Calculated properties

Compound & Symmetry & System & Method & Result \\
\hline
FeZn3O4 & Amm2, #38 & ↑↑ spin arrangement & DFT-LDA & density of states within about 0.4 eV of the Fermi energy 0.374 states/eV per atom; near-EF spin polarization -92.41 %; largest atomic spin magnetic moment 3.543 μB \\
V4CoNi3Si4 & Pmm2 & - & HISS & density of states within about 0.4 eV of the Fermi energy 0.267 states/eV per atom \\